formula & symmetry & method & result \\
\hline
C7H8N2O2 & P-1 & HSE & calculated minimum direct band gap 3.70 eV; calculated fundamental gap including spin–orbit effects 3.33 eV \\
frolovite (calcium tetrahydroxyborate) & - & r2SCAN+rVV10 & calculated minimum direct band gap 6.45 eV \\
SrV2O(PO4)2 & Pnma & HSE & calculated minimum direct band gap 2.43 eV \\
Cs2CaBr4 & I4/mmm & HSE & calculated minimum direct band gap 5.73 eV; calculated fundamental gap including spin–orbit effects 5.54 eV \\
Li8GeO6 & P63cm & HSE & calculated minimum direct band gap 5.50 eV; calculated fundamental gap including spin–orbit effects 5.49 eV \\
Tl2BiScTe4 & P2/m & HSE & calculated minimum direct band gap 1.31 eV; calculated fundamental gap including spin–orbit effects 0.00 eV \\
MgB2C2 & Cmce & GW (G₀W₀@r2SCAN) & calculated minimum direct band gap 2.07 eV; Z_VBM 0.77; Z_CBM 0.79 \\
FrCoCl3 & P63/mmc & HSE & calculated minimum direct band gap 4.40 eV; calculated fundamental gap including spin–orbit effects 4.34 eV \\